First-principles data

PET-OMat-S (machine-learned potential) gives CeAu2Al (Fm-3m) (remark: without LO-TO splitting) a highest zone-center phonon frequency of 159 cm⁻¹. DFT-r2SCAN gives L10 FePt (P4/mmm) (+3% uniaxial strain along [100]) (remark: without LO-TO splitting) a highest zone-center phonon frequency of 235 cm⁻¹. DFT-PBEsol gives FeNi3Al4 (P4/mmm) (-1.2% biaxial strain in the (100) plane) (remark: without LO-TO splitting) a highest zone-center phonon frequency of 384 cm⁻¹. MACE-MPA-0 (machine-learned potential) gives the manganese gallium germanide MnGaGe (P4/nmm, no. 129) (-2.4% strain along [100], no Poisson relaxation) (remark: without LO-TO splitting) a highest zone-center phonon frequency of 222 cm⁻¹. PET-OMAD-S (machine-learned potential) gives ordered Cs0.25K0.75Cl (Cmmm, no. 65) ((010) biaxial strain, ε∥ = +4.5%, ε⊥ = 0) (remark: without LO-TO splitting) a highest zone-center phonon frequency of 146 cm⁻¹. DFT-PBEsol predicts that the lithium strontium thallium chloride LiSrTlCl6 (P312, no. 149) (remark: without LO-TO splitting) has a highest zone-center phonon frequency of 229 cm⁻¹. DFT-PBEsol predicts that Ag2 La2 Si1 Sn1 (P3m1, no. 156) (remark: without LO-TO splitting) has a highest zone-center phonon frequency of 235 cm⁻¹. DFT-r2SCAN predicts that the W-Co compound WCo8 (I4/mmm, no. 139) (remark: doubtful; without LO-TO splitting) has a highest zone-center phonon frequency of 274 cm⁻¹. DFT-r2SCAN predicts that Br1 Cs2 I1 Li2 O1 (I4mm, no. 107) (remark: without LO-TO splitting) has a highest zone-center phonon frequency of 400 cm⁻¹. r²SCAN+D3(BJ)-ATM gives the barium scandium lithium oxide Ba2ScLiO4 (P4/mmm, no. 123) (remark: without LO-TO splitting) a highest zone-center phonon frequency of 835 cm⁻¹. DFT-r2SCAN predicts that Ga4AlAs3Sb2 (R3m) (-1.2% biaxial strain in the (10-10) plane) (remark: without LO-TO splitting) has a highest zone-center phonon frequency of 371 cm⁻¹. DFT-HSE06 predicts that the Hf-Ti-Nb-Au compound HfTiNbAu (P4mm, no. 99) (remark: without LO-TO splitting) has a highest zone-center phonon frequency of 238 cm⁻¹. DFT-HSE06 predicts that Ag2 Cs1 Rb3 Te4 Tl2 (Pm, no. 6) (using the CsRb3Tl2In2Te4 cell parameters) (remark: without LO-TO splitting) has a highest zone-center phonon frequency of 139 cm⁻¹. PET-OMat-S+D3(BJ) (machine-learned potential) gives Cd1 Pb1 Se1 Te1 (P3m1, no. 156) (external pressure of 3 GPa) (remark: without LO-TO splitting) a highest zone-center phonon frequency of 178 cm⁻¹. HSE12s gives Cu3Au-type MnNi3 (ε_biax = -1.6% in the (001) plane) (remark: without LO-TO splitting) a highest zone-center phonon frequency of 282 cm⁻¹. MACE-MPA-0 (machine-learned potential) predicts that TiC (P-6m2) (remark: without LO-TO splitting) has a highest zone-center phonon frequency of 400 cm⁻¹. optPBE-vdW predicts that ordered In0.75Al0.25 (Cmmm, no. 65) (remark: without LO-TO splitting) has a highest zone-center phonon frequency of 136 cm⁻¹. DFT-PBEsol predicts that the Ta-Nb-Mo compound TaNb2Mo5 (I4/mmm, no. 139) (ε_biax = -1.5% in the (001) plane) (remark: without LO-TO splitting) has a highest zone-center phonon frequency of 268 cm⁻¹. DFT-HSE06 gives sodium selenide (P-3m1, no. 164) (remark: without LO-TO splitting) a highest zone-center phonon frequency of 186 cm⁻¹. DFT-r2SCAN predicts that Mg3HgTe4 (P-43m) (at 6 GPa) (remark: without LO-TO splitting) has a highest zone-center phonon frequency of 312 cm⁻¹. DFT-PBEsol predicts that the strontium gallium oxide SrGa4O7 (C2/c, no. 15) (-0.8% [001] uniaxial strain) (remark: without LO-TO splitting) has a highest zone-center phonon frequency of 801 cm⁻¹. DFT-r2SCAN predicts that the Hf-Ni-Cu compound Hf4NiCu (P4/mmm, no. 123) (remark: without LO-TO splitting) has a highest zone-center phonon frequency of 169 cm⁻¹. r²SCAN+D3(BJ) predicts that S3 Se3 Ti1 V2 (P3m1, no. 156) (remark: without LO-TO splitting) has a highest zone-center phonon frequency of 391 cm⁻¹. DFT-PBEsol gives Ba2 Cd1 Mg1 Se6 Zn2 (C2/m, no. 12) ((010) biaxial strain, ε∥ = +1.6%, ε⊥ = 0) (remark: without LO-TO splitting) a highest zone-center phonon frequency of 234 cm⁻¹. DFT (LDA) gives the sodium cadmium phosphide NaCdP (P4/nmm, no. 129) (remark: without LO-TO splitting) a highest zone-center phonon frequency of 288 cm⁻¹. HISS predicts that the Y-Sc-Pd-Cu compound YScPdCu (F-43m, no. 216) (remark: without LO-TO splitting) has a highest zone-center phonon frequency of 211 cm⁻¹. DFT-PBEsol predicts that the scandium yttrium aluminum nitride ScYAl2N4 (P2/m, no. 10) (remark: without LO-TO splitting) has a highest zone-center phonon frequency of 676 cm⁻¹. DFT-PBEsol gives the Sr-Cu-Pb compound SrCuPb (I41md, no. 109) (remark: without LO-TO splitting) a highest zone-center phonon frequency of 174 cm⁻¹. PET-MAD-S 1.6 (machine-learned potential) predicts that the strontium ruthenium gold silicide Sr2RuAuSi2 (P-4m2, no. 115) (remark: doubtful: it relaxed to a cell whose proportions differ from the given one's by over 8%; without LO-TO splitting) has a highest zone-center phonon frequency of 307 cm⁻¹. DFT-r2SCAN predicts that O5 Sc2 Se1 Sr3 (P4/mmm, no. 123) (remark: without LO-TO splitting) has a highest zone-center phonon frequency of 744 cm⁻¹. DFT-PBEsol predicts that the Mo-Pt-Ni compound MoPt2Ni (P4/mmm, no. 123) (remark: doubtful: differences from other cells or methods may come from unequal k-meshes, smearings or other settings; without LO-TO splitting) has a highest zone-center phonon frequency of 250 cm⁻¹. DFT-PBEsol gives the manganese carbide Mn2C (I4/mcm, no. 140) (using the Mn2B cell parameters) (remark: without LO-TO splitting) a highest zone-center phonon frequency of 433 cm⁻¹.